Calculated properties

## Rb2Ti(IO3)6 [R-3]
DFT (r2SCAN) results
static dielectric constant ε0: 17.7